First-principles data

Sc2Pd9Sn (space group P4/mmm) by r2SCAN -> Sc 3d PDOS at EF (states/eV/Sc atom) 0.33, Pd 4d PDOS at EF (states/eV/Pd atom) 0.38, Sn 5s PDOS at EF (states/eV/Sn atom) 0.081, Sn 5p PDOS at EF (states/eV/Sn atom) 0.30
NaEuCoH6 (space group F-43m) by r2SCAN -> Eu 5d PDOS at EF (states/eV/Eu atom) 0.013, Eu 4f PDOS at EF (states/eV/Eu atom) 1.46, Co 3d PDOS at EF (states/eV/Co atom) 0.035, H 1s PDOS at EF (states/eV/H atom) 0.002
Ta2NbW (space group Fm-3m) by r2SCAN -> Ta 5d PDOS at EF (states/eV/Ta atom) 0.77, Nb 4d PDOS at EF (states/eV/Nb atom) 1.14, W 5d PDOS at EF (states/eV/W atom) 0.79
La2Ni4P3 (space group I-4m2) by r2SCAN -> La 5d PDOS at EF (states/eV/La atom) 0.36, La 4f PDOS at EF (states/eV/La atom) 0.052, Ni 3d PDOS at EF (states/eV/Ni atom) 0.24, P 3p PDOS at EF (states/eV/P atom) 0.14